Calculated properties

MnFeB3 [Cmcm]
functional: r²SCAN
net magnetic moment μ: 0.0 Bohr magnetons per atom

Cr2Ru5Ir [Amm2]
functional: r²SCAN
net magnetic moment μ: 0.2 Bohr magnetons per atom

Th2PuO6 [P-3m1]
functional: r2SCAN+U
net magnetic moment μ: 0.4 Bohr magnetons per atom

Ni3Pt [Cmcm]
functional: r²SCAN
net magnetic moment μ: 0.7 Bohr magnetons per atom
lab value: Ni0.75Pt0.25 (alloy): saturation moment per atom = 0.44 μB

BaCu2(PO4)2·H2O [P212121]
functional: r²SCAN
net magnetic moment μ: 0.0 Bohr magnetons per atom

KCe2Cl6 [C2/c]
functional: r2SCAN+U
net magnetic moment μ: 0.0 Bohr magnetons per atom

Rb2U3S6 [C2/m]
functional: r2SCAN+rVV10
net magnetic moment μ: 0.7 Bohr magnetons per atom

Hf3RuCu2 [P4/mmm]
functional: r²SCAN
net magnetic moment μ: 0.0 Bohr magnetons per atom